* (010) MoAlB MAB phase surface (Cmcm): DFT (PBE) surface energy 1.80 J/m^2
* oxygen-bridged dimer NC–Si–O–Si(NH)–Cl at an applied strain of +1.5%: r²SCAN ΔSCF with a full core hole N(1s) core-electron binding energy shift -0.85 eV, ΔEB(Si 2p) of the right atom 1.77 eV
* Ba₂BiInO₆ (Fm3̄m): HSE06 hybrid DFT calculated E_gap 0.86 eV
* PdSi₃₉ (I4̄): r2SCAN meta-GGA volume per atom 20.1 A^3/atom
* Heusler YCu₂In: DFT (PBE) formation energy -0.34 eV atom⁻¹
* (0001) Mg₄Ga₃B₆ surface (R3̄m): RPBE adsorption energy of atomic hydrogen at the GGA-RPBE level 0.46 eV
* B₂SeS₂ (I4₁md): r²SCAN+rVV10 mass density 3.48 g/cm^3, energy relative to competing phases 29 meV per atom, cohesive energy 4.63 eV atom⁻¹
* annealed Al-doped Si (Al content 10^19.9 cm⁻³, growth temperature 1200 °C, hydrogen pressure during growth 10^−3.5 bar, annealing temperature 400 °C): r²SCAN (remark: in holes, at the solubility limit) log10 of the doping limit in cm⁻³ 19.92